We ran r2SCAN on La2Au4Zn3Ge (P-4m2) and found that its magnitude of the Ge quadrupole coupling constant is 23.0 MHz and its Ge NQR frequency ν_NQR (highest line) is 3.83 MHz.

We ran r2SCAN on Ba₂SrAg₃O₆ (#123) and found that its magnitude of the Sr quadrupole coupling constant is 27.2 MHz and its Sr NQR frequency ν_NQR (highest line) is 4.54 MHz.

When MgTiNi₂ (#123) is calculated with r2SCAN, the magnitude of the Ti quadrupole coupling constant is 7.91 MHz, the Ti NQR frequency ν_NQR (highest line) is 1.70 MHz, the electric field gradient V_zz at Ni is -3.15 ×10²¹ V/m², the Ni quadrupolar asymmetry parameter η_Q is 0.00, the magnitude of the Ni quadrupole coupling constant is 12.4 MHz and the Ni NQR frequency ν_NQR (highest line) is 6.18 MHz.

We ran r2SCAN on KEu₂TaO₆ (#12) and found that its magnitude of the Ta quadrupole coupling constant is 1676 MHz and its Ta NQR frequency ν_NQR (highest line) is 359 MHz.